DFT results

| formula | symmetry | theory | formation energy from the elements [eV per atom] |
|---|---|---|---|
| W15O50P2 | R-3, no. 148 | r2SCAN | -2.27 |